formula; space group; case; functional; remark; result
vapor-phase conversion of TaI5 to Ta(N(CH3)2)I4 by protonolysis with HN(CH3)2 (byproduct HI); -; -; transition-state theory with Eckart tunneling on r²SCAN-D4//ωB97X-D3(BJ); "the same calculation in ωB97M-V missed its lab check on rates; part of the path wasn't followed, so the barrier may be higher"; "log10 of the high-pressure-limit rate constant (cm³ molecule⁻¹ s⁻¹) at 100 °C -17.5; log10 of the high-pressure-limit rate constant (cm³ molecule⁻¹ s⁻¹) at 200 °C -17.0; log10 of the high-pressure-limit rate constant (cm³ molecule⁻¹ s⁻¹) at 300 °C -16.7; log10 of the high-pressure-limit rate constant (cm³ molecule⁻¹ s⁻¹) at 400 °C -16.4"
C; Fd-3m; Si on C's site next to a vacancy of C, charge 0, spin 1, about D3d symmetry; r²SCAN on HSE06 geometries; "such values missed their lab check; not corrected for spin contamination"; "spin-spin contribution to the zero-field splitting D 807 MHz; magnitude of the zero-field splitting parameter E (spin-spin contribution only) 0.00 MHz"
ZrSi2; Cmcm; Ru migration by the vacancy mechanism, on Zr's site, paired with a vacancy of Zr, axes c < a < b; PBEsol on r²SCAN geometries; "not checked against measurements; activation energies built on it missed their lab check"; "diffusion barrier along [100] 3.70 eV; upper bound on Em for in-plane migration in (010) 4.00 eV; upper bound on the 3D migration barrier 5.16 eV; E_saddle,max (solute hops) − E_min (solute–vacancy pair) 3.70 eV"
pristine (010) surface of β-Ga2O3; -; ordered monolayer of the alcohol C10H5F17O (R-OH → RO* + H*, R = 1H,1H,2H,2H-perfluorodecyl, H* on a surface anion), molecules packed at 2.91 per nm², 2 to a cell; BEEF-vdW on rev-vdW-DF2 geometries; "this kind of calculation missed its lab check; such changes were mostly too negative"; vacuum level shift ΔE_vac on coating, excluding band bending -0.12 eV
4H-SiC(0001), with one H on each top Si atom, after replacing 1.0 H per nm² by Br; -; reaction H(surface) + HBr(g) → Br(surface) + H2(g), 0.98 nm² cell; r²SCAN+rVV10; "this method missed its lab check on metals; on the hexagonally stacked one of this polytype's two terraces"; avg. reaction energy, zero to current coverage -0.96 eV
AlH(CH3)2* ⟶ AlH(CH3)* + CH3* on Al/Sc-terminated Al3Sc(111) with an Cl areal density of 8.6 atoms per nm²; -; in-plane cell area 1.16 nm²; harmonic transition-state theory on r²SCAN+rVV10//rev-vdW-DF2; "the same calculation in rev-vdW-DF2 missed its lab check on clean surfaces' barriers; any barrier to entering the layer is left out"; base-10 logarithm of the reaction probability per incident gas molecule at 300 °C, if not blocked by the layer -4.4
interstitial Zn atom in the vicinity of the a-Al2O3/a-InGaZn4O7 interface; -; 6.9 Å into the amorphous InGaZn4O7 from interface 2, bonded to 4 O at charge +2; r²SCAN; "one site in one model; shallow levels aren't counted; includes a wider rearrangement of the stack; the defect moves or rebonds away from this site"; thermodynamically stable charge state for all Fermi levels in the gap of amorphous InGaZn4O7 2 e
cubic ZrN; Fm-3m, no. 225; B at an interstitial site (B_i), B replaces N and the displaced N goes off-lattice (lowest-energy site), 1 N neighbours, vs. α-rhombohedral B; r²SCAN; not checked against measurements; solution energy without ZPE correction 3.53 eV